{"compound": "VFe₂", "space_group": "I4/mmm", "method": "r²SCAN", "cell volume per atom [Å^3/atom]": 12.3}
{"compound": "Nb₄HTe₂", "space_group": "P4̄m2", "method": "r2SCAN+rVV10", "cell volume per atom [Å^3/atom]": 18.9}
{"compound": "Pt₂HfO₆", "space_group": "P3̄1m", "method": "r²SCAN", "cell volume per atom [Å^3/atom]": 11.4}
{"compound": "BaGa₂Te₄", "space_group": "I4̄", "method": "r2SCAN+rVV10", "effective mass of electrons [m0]": 0.97}
{"compound": "ordered Rb₁.₂₅Na₁.₇₅LuF₆", "space_group": "P2", "method": "r2SCAN, of the electrons alone, at long wavelengths", "refractive index": 1.423, "optical anisotropy Δn": 0.003}
{"compound": "ZrSn₂O₆", "space_group": "P4₂/mnm", "method": "r²SCAN", "cell volume per atom [Å^3/atom]": 12.4}
{"compound": "NiMnO2", "space_group": "Fd-3m", "method": "r2SCAN+U", "highest magnetic moment on any atom [μB]": 4.20, "magnetisation μ_0M [T]": 0.00, "energy of the lowest non-ferromagnetic order relative to the ferromagnetic state [meV per magnetic atom]": -94}
{"compound": "TlSn₄SbO₁₂", "space_group": "P2₁2₁2", "method": "r²SCAN", "largest principal effective mass of holes [m0]": 13.98, "energy separation between the highest and second-highest valence bands at the VBM k-point [eV]": 0.03, "smallest splitting between the lowest and next conduction bands near the conduction band minimum [eV]": 1.52, "minimum splitting between the top two valence bands near the VBM [eV]": 0.00, "energy separation between the CBM and the opposite-spin conduction band edge [eV]": 0.00, "energy separation between the VBM and the opposite-spin valence band edge [eV]": 0.00}